Computed values

Ni2CuAl(110) slab (space group Pmmm), 4.1 Å film; optPBE-vdW; specific surface energy 1.7 J m⁻²
Rb2MnCu2Te4 (space group C2/m); PET-OMat-S (machine-learned potential); bulk modulus B 22 GPa
BaNi2SnSb (space group P4/nmm); DFT (PBEsol); lowest ω_opt(Γ) (< 0 if imaginary) -37.64 cm^-1
Mg3Y2Si3N8 (space group Pm); BEEF-vdW; calculated max. energy gap near EF 1.266 eV; calculated highest occupied to lowest unoccupied eigenvalue gap 1.266 eV
Fe12Si3Ge (space group Pm-3m); DFT (PBEsol); ΔHf -0.3 eV/atom
BaMnP2Se8(10-10) slab (space group P-3), 5.3 Å film; hybrid DFT (HSE06); calculated band gap 0.0 eV
LiAgAl2Se4 (space group I-4); BEEF-vdW; average electron effective mass 0.20 m0
Pb2Sn2S3Te (space group P-1), point defect Vac(S)[0] (next to 2 Pb and 4 Sn), 32-atom cell, from the pure elements; SCAN (remark: doubtful: it includes the strain energy of another functional's geometry); formation energy E_f 1.9 eV
TiVMoCo (space group F-43m), point defect Co(Mo)[0], 32-atom cell, from the pure elements; r²SCAN+rVV10; formation energy E_f -0.4 eV
Pt3Pd7 (space group P-1), point defect Cu(Pd) (site 1 of 4), 1 in 21; DFT (r2SCAN); electronic density of states near the Fermi level (within about 0.4 eV) 1.512 states/eV per atom
Rh2Ga5 (space group C2/c); hybrid DFT (HSE06); electronic density of states near the Fermi level (within about 0.4 eV) 0.180 states/eV per atom
AuAsTe(110) slab (space group P21/c), 8.4 Å film; DFT (PBEsol); average nearest-neighbor distance ⟨dNN⟩ 2.552 Å; separation of the film's two opposite outermost atomic planes 7.730 Å; shortest interatomic distance 2.483 Å
MoZnInF6 (space group P312), point defect H(i)[0], 27-atom cell; DFT (PBEsol); maximum host-atom displacement 1.538 Å
SrBi2O6 (space group P-31m), vanadium replacing Bi, 1 in 6; DFT (PBEsol); substitution energy -4.6 eV
Y3Cu4Zn2(110) slab (space group C2/m), 7.8 Å film; HISS; calculated band gap 0.0 eV
CdHg5Se6 (space group P31m); DFT (PBEsol); ΘD (elastic) 148.0 K